DFT results

crystal & symmetry & functional & remark & result \\
\hline
CaMg₂SSe₂ & Imm2, #44 & PBEsol & - & heat of formation -1.56 eV/atom \\
Cs₂F₄O₂Os & C2/m, #12 & PBEsol & doubtful & εs 8.6 \\
SrGaAs & P3m1 & PET-OMat-S+D3(BJ) (machine-learned potential) & - & Hill-averaged shear modulus GH 25.74 GPa; polycrystalline Young's modulus (Hill) 64.35 GPa; elastic constant C11 85.60 GPa; elastic constant C12 25.03 GPa; elastic constant C13 30.46 GPa; elastic constant C33 51.77 GPa \\
Cu₆NiRh & P4/mmm, #123 & HSE06 & - & average DOS within approximately ±0.2 eV of the Fermi level 0.398 states/eV per atom \\
Ag₂AlGaS₄ & I4̄, #82 & r²SCAN & - & εs 8.3 \\
Sr2AgAu4Sb3 & P-4m2 & r²SCAN & - & mass per unit volume 9.590 g/cm^3; nearest-neighbor distance averaged over all atoms 2.882 Å; unit-cell edge length a 4.670 Å; lattice parameter c 11.41 Å; mean distance d_avg of the 16 nearest atoms from the Sr site 3.622 Å \\
NbPt₃Ta & Cmcm, #63 & PBEsol & - & lowest ω_opt(Γ) (< 0 if imaginary) 70.03 cm⁻¹ \\
MoNiPtTa & Pmmm, #47 & HSEsol & - & average DOS within approximately ±0.2 eV of the Fermi level 0.497 states/eV per atom; average vF 5.030 10⁵ m/s \\